compound & case & theory & remark & result \\
\hline
the reaction CH3CH(CH2)OH* → CH3C(CH2)OH* + H* on Ir(111) & - & optB88-vdW//rev-vdW-DF2 & the same calculation in rev-vdW-DF2 missed its lab check & E$_a$ from the adsorbed reactant 0.49 eV \\
the reaction SiH3OCH(CH2N(CH3)2)(CH3)* → dmap* + SiH3* on Ni-terminated δ-Ni2Si(100) (axes b < a < c) & dmap: 1-dimethylamino-2-propoxide & r²SCAN+rVV10//rev-vdW-DF2 & the same calculation in rev-vdW-DF2 missed its lab check; it probably has a faster way to split & E$_a$ from the adsorbed reactant 1.53 eV; TS energy vs. gas-phase reactant -2.00 eV \\
the reaction Ti(CH3NCH2)(N(CH3)2)* → Ti(N(CH3)2)* + CH3NCH2* on Si-terminated TiSi(210) (axes b < c < a) & - & r²SCAN+rVV10//rev-vdW-DF2 & the same calculation in rev-vdW-DF2 missed its lab check; the saddle has no imaginary mode on a rigid slab & E$_a$ from the adsorbed reactant 1.42 eV \\
CHCHCHCCCHO(a) → CHCCCHO(a) + C$_2$H$_2$(a) on the molybdenum (110) surface & - & optB88-vdW//rev-vdW-DF2 & the same calculation in rev-vdW-DF2 missed its lab check & E$_a$ from the adsorbed reactant 0.55 eV \\
reaction RuO(chd)* → Ru(chd)* + O* on Ru(10-15) & chd: 1,3-cyclohexadiene & RPBE//rev-vdW-DF2 & - & E$_a$ from the adsorbed reactant 0.57 eV \\
SiClF$_3$* → SiF$_3$* + Cl* on the Si-terminated C54-TiSi$_2$(111) surface & - & rev-vdW-DF2 & this method missed its lab check & E$_a$ from the adsorbed reactant 0.68 eV; TS energy vs. gas-phase reactant 0.43 eV \\
ligand dissociation step Al(C$_2$H$_5$)$_2$(acac)(ad) → Al(C$_2$H$_5$)$_2$(ad) + acac(ad) on the Al/Ni-terminated (110) face of NiAl & acac: acetylacetonate & r²SCAN+rVV10//rev-vdW-DF2 & the same calculation in rev-vdW-DF2 missed its lab check; DFT didn't follow the whole path & E$_a$ from the adsorbed reactant 1.22 eV; TS energy vs. gas-phase reactant -0.11 eV \\
HCOOH(a) → HCO(a) + OH(a) on the cobalt (0001) surface & - & r²SCAN+rVV10//rev-vdW-DF2 & the same calculation in rev-vdW-DF2 missed its lab check; the barrier may be far too high, as the path may not begin at the reactant's lowest pose & E$_a$ from the adsorbed reactant 0.74 eV; TS energy vs. gas-phase reactant -0.05 eV \\